Calculated properties

r2SCAN run on CoPd5Te4 in C2 finished: mass per unit volume = 8.70 g/cc, ΔE vs. competing phases = 51 meV atom⁻¹, cohesive energy (E_coh) = 3.73 eV atom⁻¹, Fermi-level density of states = 0.40 per eV per atom
r2SCAN+rVV10 run on Ni₃GaP₃ in #31 finished: mass per unit volume = 6.19 g/cc, ΔE vs. competing phases = 65 meV atom⁻¹, cohesive energy (E_coh) = 4.51 eV atom⁻¹, Fermi-level density of states = 0.26 per eV per atom
HSE06 run on CeYO₃ in #62 finished: calculated electronic band gap = 3.98 eV
r2SCAN+rVV10 run on LaCuSiTe4 in Ama2 finished: mass per unit volume = 5.88 g/cc, ΔE vs. competing phases = 51 meV atom⁻¹, cohesive energy (E_coh) = 4.03 eV atom⁻¹
r2SCAN run on Ti₃ZnN in #63 finished: net spin moment = 0.00 μ_B/atom
r2SCAN+rVV10 run on HgBeTe₂ in #33 finished: mass per unit volume = 6.97 g/cc, ΔE vs. competing phases = 14 meV atom⁻¹, cohesive energy (E_coh) = 2.71 eV atom⁻¹
r2SCAN run on Mg2Hf3Ta2N8H2 in P-3m1 finished: mass per unit volume = 9.90 g/cc, cohesive energy (E_coh) = 6.19 eV atom⁻¹
r2SCAN+rVV10 run on silver titanyl phosphate in #52, spin polarisation off finished: formation enthalpy = -2.39 eV atom⁻¹